Calculated properties

PbZrS3(010) surface (#62) (3.7-Å-thick slab) was studied in HSE06@PBE, where its electron affinity (EA) equals 3.45 eV.

Within PBE+D3(BJ), an isolated sheet of barium tetrafluorostannate (#129) (2 monolayers) is found to have a ⟨d_NN⟩ of 2.343 angstrom, a thickness t measured between outermost atomic centres of 19.06 angstrom and an average layer-to-layer distance of 10.84 angstrom.

Within PET-OMAD-S (machine-learned potential), a neutral Al-on-W antisite (next to 8 Al and 4 Au) in W2AuAl5 (P4/mmm) (32-atom cell, from the pure elements) is found to have an E_f of -0.42 eV.

BeZnO2 (#122) was studied in PBE0@PBE, where its theoretical largest E_g near the Fermi energy equals 5.202 eV and its theoretical E_gap (HOMO-LUMO) equals 5.202 eV.

Within r2SCAN+D3(BJ)-ATM, the point defect V_Al^{×} (site 1 of 4) in Mo3Al8 (#12) (33-atom supercell, Al-rich conditions) is found to have an E_f of 2.73 eV.

Within PBE, Cs5Sr2BiSb2(100) surface (#107) (9.0-Å-thick slab) (remark: doubtful: the cells may differ in a second way, such as a distortion that only some of them made, so their differences needn't come from the stated change) is found to have a surface energy per unit area of 0.24 J m-2.

The point defect B_Ge (site 2 of 3) in Ge3Bi2Te6 (#8) (1 out of 9) was studied in PET-MAD-S 1.6 (machine-learned potential) (remark: doubtful: it includes the strain energy of another functional's geometry), where its substitution energy E_sub equals 1.72 eV.

Within PBE, the (110) surface of LuAuSn (F-43m) (9.4 Å film) is found to have a surface energy per unit area of 1.17 J m-2.

A neutral Se interstitial in beta-GaSe (P63/mmc) (32-atom cell) was studied in PBE+D3(BJ), where its maximum atomic displacement in the host lattice equals 0.940 angstrom.

Within PBE, PdAuSn8 (C222) is found to have a formation energy from the elements of -0.15 eV atom⁻¹.

The (11-20) surface of GeSiC (P3m1) (6.7 Å film) was studied in PBEsol (remark: doubtful: it includes the strain energy of another functional's geometry), where its surface energy per unit area equals 1.06 J m-2.

Within PBEsol+D3(BJ), the (11-20) surface of Zn2STe (P3m1) (6.1 Å film) is found to have an E_vac − E_VBM of 5.63 eV.

Within MACE-MPA-0 (machine-learned potential), ordered In1.5Al0.5O3 (#146) is found to have a cell volume per atom of 11.9 Å3/atom.

Within PBE, the point defect V_Al^{×} in aluminum niobate (#65) (24-atom simulation cell, +2% equibiaxial strain parallel to (001), a {001} plane of the underlying tetragonal lattice) is found to have a mean radial shift ⟨Δr⟩ of the defect's first neighbours (negative if inward) of 0.235 angstrom and a maximum atomic displacement in the host lattice of 0.350 angstrom.

Within PBEsol, CaMg2Bi2(11-20) surface (#164) (7.1-Å-thick slab) is found to have a theoretical lowest direct band-gap energy E_dir of 0.383 eV.

Within rVV10, the point defect Pb_Ga in TlGaSSe (#187) (25% Pb-doped) is found to have a lattice parameter a of 4.041 angstrom, a c of 16.21 angstrom, an average bond length at the dopant site (4 nearest neighbors) of 2.812 angstrom and a ΔV/V (per-atom volumes) of 5.527 %.

Within PBE, the (100) surface of WAs2 (C2/m) (7.9 Å film) is found to have a density of states N(E) averaged over approximately E_F ± 0.2 eV of 0.638 states/eV per atom.

The point defect V_Se^{×} in a sheet of ZrSSe (relative to the pure elements, supercell of 36 atoms) was studied in PET-OMat-S (machine-learned potential), where its E_f equals 2.15 eV.

rock-salt rubidium fluoride(001) surface (#225) (5.7-Å-thick slab) was studied in PBE, where its E_vac − E_VBM equals 5.62 eV.

Within PBEsol, a neutral Sb vacancy in MgSb2O6 (P42/mnm) (36-atom cell, from the pure elements) is found to have an E_f of 13.37 eV.

CoNiCu2(110) surface (#47) (8.1-Å-thick slab) was studied in PBEsol, where its surface energy per unit area equals 1.91 J m-2.

ordered BaSe0.25S1.75 (#1) was studied in LDA, where its formation energy from the elements equals -1.58 eV atom⁻¹.

The point defect S_i^{×} in cobalt antimony sulfide (#198) (relative to the pure elements, supercell of 24 atoms) was studied in PBE, where its E_f equals 3.33 eV.

TiSnS3Se (#156) was studied in r2SCAN+D3(BJ), where its lattice parameter a equals 3.576 angstrom and its c equals 11.94 angstrom.

beta-zirconium monosilicide(010) surface (5.0-Å-thick slab) was studied in PBE, where its surface energy per unit area equals 1.74 J m-2.

The point defect Mg_Li in Li2CdMn3O8 (#166) (1 out of 4) was studied in PBE, where its lattice parameter a equals 5.807 angstrom, its c equals 16.29 angstrom, its average bond length at the dopant site (3 nearest neighbors) equals 1.976 angstrom and its ΔV/V (per-atom volumes) equals -1.283 %.

In12P6As3Bi2Sb (P1) was studied in PET-OMat-S (machine-learned potential), where its incompressibility equals 45 GPa.

Within PBEsol, the (110) surface of zinc-blende InP (F-43m) (12.5 Å film) is found to have an electron affinity (EA) of 4.12 eV. Measurements on the (110) surface of InP (F-43m) find an electron affinity of 4.38 eV (single crystal, (110) face, photoelectric threshold minus gap).

An isolated sheet of Ge2CO2 (#119) (4 monolayers) was studied in LAK, where its effective mass of electrons equals 0.30 m₀.

chalcopyrite copper gallium diselenide was studied in optB86b-vdW, where its theoretical band gap E_g equals 0.00 eV. As measured, it has a band gap of 1.71 eV (chalcopyrite).

MgZnSi2O6 (#146) was studied in PBE, where its effective mass of electrons equals 0.37 m₀.

Hf3Ti2MoN6 (P-62m) was studied in rSCAN, where its theoretical band gap E_g equals 0.00 eV.